Simulation summary

Compound  Space group  System  Functional  Remark  Result
single Y adatom on a freestanding 1T-PtSe<sub>2</sub> monolayer  -  -  rev-vdW-DF2  -  most stable charge with Fermi level in mid gap 0.00 e
aluminum adatom on a single layer of GaTe in vacuum, with no substrate  -  -  r2SCAN+rVV10  -  most stable charge with Fermi level in mid gap 1 e
Ti substituting for Se in free-standing monolayer InSe  -  -  HSE06  -  most stable charge with Fermi level in mid gap 0.00 e; highest stable charge 1 e; lowest stable charge 0.00 e
monolayer puckered GeS (free-standing) containing F_S  -  -  rev-vdW-DF2  -  most stable charge with Fermi level in mid gap 1 e
Fe_Pt defect in a free-standing 1T-PtS<sub>2</sub> monolayer  -  -  r2SCAN+rVV10  -  most stable charge with Fermi level in mid gap 0.00 e
zinc-blende Ge<sub>0.5</sub>Si<sub>0.5</sub>  F-43m, #216  Na<sub>Ge</sub>, each chemical potential set to the energy per atom of the pure element  r2SCAN with HSE06 band edges  not checked against measurements  most stable charge with Fermi level in mid gap 0.00 e
W substitution at Mo paired with a neighbouring H adatom, free-standing 2D 2H-MoTe<sub>2</sub>  -  -  HSE06  -  most stable charge with Fermi level in mid gap 1 e; highest stable charge 1 e; lowest stable charge -1 e
Te_S–V_S complex with both defects in the same S plane of free-standing monolayer 2H-WS<sub>2</sub>  -  -  r2SCAN+rVV10  -  most stable charge with Fermi level in mid gap 0.00 e